DFT results

At the GGA-PBEsol level, the band of the symmetric B-H stretch of BH2 bonded to Ge and Si (one mode per cell) at the reacting site after the step B2H6(g) → BH3* + BH3(g) (at the two atoms of one dimer (bare Si and bare Ge)) on Si(001)-(2×1):H surface (termination intact outside the sites involved) (2.4 nm² cell) (remark: the product may have lower forms) shows an ω_harm of 2467 cm^-1.
According to r2SCAN+rVV10, a loss peak (mostly the N-H stretch of NH bonded to two Si) in the infrared difference spectrum (after less before, reacting groups only, field normal to the surface, 20 cm-1 line width) of the step N-HfCl3* + NH3 → N-HfCl2(NH2)* + HCl (earlier: HfCl4 binds at N-H and loses Cl as HCl) on (0001)-oriented β-Si3N4 with 6.0 NH2 and 6.0 NH surface species per nm² (1.5 nm² cell) (remark: such values missed their lab check in r2SCAN+rVV10; the product may have lower forms) has an ω_harm of 3492 cm^-1.
According to GGA-PBEsol, the band of the umbrella of CH3 bonded to N (4 modes per cell) at the reacting site before the step O-Hf(C5H5)(NMe2)2* → O-HfH(C5H5)(NMe2)* + MeN=CH2 (earlier: HfCp(NMe2)3 binds at O-H and loses NMe2 as HNMe2) on SiO2(101) (α-cristobalite, 4.9 single silanols/nm²) (1.6 nm² cell) (remark: such values missed their lab check in r2SCAN+rVV10) has an intensity-weighted harmonic frequency ΣI_iω_i/ΣI_i of 1382 cm^-1.
At the GGA-PBEsol level, the band of the antisymmetric Mo-O stretch of O bonded to In and Mo (2 modes per cell) at the reacting site after the step O-H* + MoO2Cl2 → O-MoO2Cl* + HCl on hydroxylated bixbyite In2O3(111), with 3.4 bridging OH per nm² (1.8 nm² cell) (remark: such values missed their lab check in r2SCAN+rVV10; noisy force constants; the product may have lower forms) shows an intensity-weighted harmonic frequency ΣI_iω_i/ΣI_i of 886 cm^-1.
At the RPBE at r2SCAN's lattice level, an interstitial H atom complexed with F substituting for O in monoclinic hafnium(IV) oxide (charge 0, at a 3-fold site of O, C1 symmetry, local vibrational mode: the 2nd highest of 3) shows a harmonic vibrational wavenumber of 1352 cm^-1.
According to PBEsol at r2SCAN's lattice, Zr on Al's site next to interstitial H in alpha-Al2O3 (R-3c) (charge -1, C3 symmetry, local vibrational mode: the highest of 2, mainly a stretch of Zr-H) has a harmonic vibrational wavenumber of 2280 cm^-1.
At the HSE06 at r2SCAN's lattice level, an interstitial H atom complexed with Mg substituting for Si in 4H-carborundum (4H polytype, charge -1, Cs symmetry, local vibrational mode: the 2nd highest of 3, a bend or wag of H across its bond to C) shows a harmonic vibrational wavenumber of 1269 cm^-1.